Within r2SCAN, layered hexagonal phase of AlN with zirconium on 6.25% of the cation sites and a compensating cation-vacancy concentration of 2.08% of those sites, constrained to stay flat (+2% biaxial strain relative to the wurtzite phase's (0001) plane, one Al44Zr3N48 SQS cell) (remark: the same calculation in HSE06 missed its lab check) is found to have a calculated band gap (counting any defect levels) of 2.93 eV.

Sc,V-codoped polar orthorhombic ZrO2 (Pca2₁) with 3.12% Sc and 3.12% V on the cation sites (σ = 0, Zr30ScVO64 SQS (one configuration), homogeneous P reversal through P4_2/nmc) was studied in HSE06 on r²SCAN+rVV10 geometries, where its calculated band gap (at the transition state) equals 3.61 eV.

Within HSE06 on r²SCAN+rVV10 geometries, calcium- and niobium-codoped wurtzite GaN, with 33.3% and 16.7% of cation sites occupied, respectively (stress-free, single Ga24Ca16Nb8N48 special quasirandom structure, collective polarization reversal through the hexagonal-BN-like intermediate) is found to have a calculated band gap (at the transition state) of 2.07 eV.

Within r²SCAN+rVV10, orthorhombic Pbcn (No. 60) HfO2 with Sr on 3.12% of the cation sublattice, compensating vacancies on 1.56% of the O sublattice and uncompensated vacancies on another 1.56% of the O sublattice (zero pressure, one Hf31SrO62 SQS) (remark: not checked against measurements) is found to have a calculated band gap (counting any defect levels) of 1.95 eV.